DFT results

low-density amorphous InGaZnO$_{4}$ (mass density 5.53 g/cm³) containing an F_i defect (at a site where it rests at charge -1 as a fluoride ion, with F bonded to Ga at 2.03 Å, Zn at 2.27 Å, In at 2.58 Å, Fermi level at the conduction band minimum, against ½F2) was studied in HISS (remark: a learned potential made the glass; not checked against measurements; one site in one model; includes a lasting rearrangement of the glass), where its formation energy in charge state -1 equals -3.48 eV.
the reaction C2H5* → CH3* + CH2* on Al/Cu-terminated θ-CuAl2(101) was studied in harmonic transition-state theory on RPBE//rev-vdW-DF2, where its log10 k$_{f}$(200 °C) in s⁻¹ equals -8.2, its log10 k$_{f}$(300 °C) in s⁻¹ equals -4.4, its log10 k$_{f}$(400 °C) in s⁻¹ equals -1.8 and its log10(k$_{rev}$/s⁻¹) at 300 °C, per site at unit coverages equals -0.7.
Within r²SCAN+rVV10, a shorted capacitor of wurtzite Al0.86B0.14N (0001) between N-ended TaN(111) electrodes (8 cation planes thick, ordered alloy with zigzag chains of the rarer cation, rock-salt TaN strained to fit the film, single domain, planes counted from the interface that the polarization points away from) (remark: not checked against measurements; an electrode reconstructed; an interface reacted) is found to have a layer-resolved density of states at E$_{F}$ for cation layer 7 of 0.00097 per eV per cation and a layer-resolved density of states at E$_{F}$ for cation layer 8 of 0.0044 per eV per cation.
Zn$_{\mathrm{Al}}$–O$_{\mathrm{N}}$ in 2H-aluminium nitride (charge 0, atom: Al with 1 O at 1.87 Å and 3 N at 1.87 to 1.88 Å, 1.9 Å from the defect) was studied in HSE06 ΔSCF on r²SCAN geometries (remark: such values missed their lab check, which had only other elements), where its Al 2p core-electron binding energy shift (ΔCEBE) relative to the pristine lattice equals 0.62 eV.